First-principles data

According to r²SCAN on HSE06 geometries, the O-Si pair (O$_{\mathrm{N}}$–Si$_{\mathrm{Al}}$) in AlN (charge +1, spin 1/2, about Cs symmetry, nucleus: Al with 4 N at 1.88 to 1.91 Å, 2.99 Å from the atom with the most spin, mean of 2 alike) (remark: this charge is never the stable one) has an aluminum-27 nuclear quadrupole coupling eQV_zz/h of 3.62 MHz and a spin density integrated over the atom's Voronoi cell of 0.008 electrons. At the HSE06 level, Tc at the Al position in alpha-Al$_2$O$_3$ (charge +1, spin 3/2, about C3 symmetry, nucleus: Al with 6 O at 1.84 to 1.99 Å, 3.56 Å from the atom with the most spin, mean of 3 alike) shows an aluminum-27 nuclear quadrupole coupling eQV_zz/h of 2.73 MHz, an asymmetry parameter η of 0.49, a spin density integrated over the atom's Voronoi cell of 0.004 electrons, a s-orbital spin population in the atom's PAW sphere of 0.001 electrons, a p-orbital spin population in the atom's PAW sphere of 0.002 electrons and a d contribution to the site's PAW-sphere spin magnetisation of 0.001 electrons.